First-principles data

| Crystal | System | Method | Result |
|---|---|---|---|
| gas-phase reaction Cu(iPrNC(CH3)NiPr) + AlI$_{3}$ ⟶ CuI + Al(iPrNC(CH3)NiPr)I2 | iPr-amd: N,N'-diisopropylacetamidinate | ωB97X-D3(BJ) | length of the newly formed Cu–I bond in the first product 2.37 angstrom; Mayer bond order of the first product's new copper–iodine bond 1.04; Hirshfeld stockholder charge on the first product's copper atom 0.36 e; Al-N bond length in the second product (bond formed by the reaction) 1.89 angstrom; MBO(Al–N) for the new bond in the second product 1.54; partial atomic charge of aluminum in the second product (Hirshfeld method) 0.36 e |
| reactant complex of the gas-phase protolysis CuI + (CH3)3CNH2 → Cu((CH3)3CNH) + HI | spin multiplicity 1 | ωB97X-D3(BJ) | length of the Cu–I bond that is cleaved in the reaction 2.38 angstrom; Mayer bond order for the copper–iodine bond that undergoes cleavage in the reaction 1.02; length of the H–N bond that is cleaved in the reaction 1.02 angstrom; Mayer bond order for the hydrogen–nitrogen bond that undergoes cleavage in the reaction 0.96; copper–nitrogen distance for the bond that the reaction forms 1.97 angstrom; Mayer bond order of the new Cu–N bond made by the reaction 0.50 |
| gas-phase ligand-exchange reaction CuI + SiH$_{2}$Cl$_{2}$ → CuH + SiHCl$_{2}$I | - | ωB97X-D3(BJ) | distance between the Cu and I atoms of the reacting bond in the first reactant 2.37 angstrom; Mayer bond order (MBO) of the reactive Cu–I bond in the first reactant 1.04; Hirshfeld charge of Cu in the first reactant 0.36 e; separation between the Si and H atoms of the second reactant's reacting bond 1.47 angstrom; Mayer bond order (MBO) of the reactive Si–H bond in the second reactant 0.94; q(Si) (Hirshfeld, second reactant) 0.35 e |
| the gas-phase silylation CuI + SiHCl3 → Cu(SiCl3) + HI | - | ωB97X-D3(BJ) | distance between the Cu and I atoms of the reacting bond in the first reactant 2.37 angstrom; Mayer bond order (MBO) of the reactive Cu–I bond in the first reactant 1.04; Hirshfeld charge of Cu in the first reactant 0.36 e; separation between the H and Si atoms of the second reactant's reacting bond 1.47 angstrom; Mayer bond order (MBO) of the reactive H–Si bond in the second reactant 0.94 |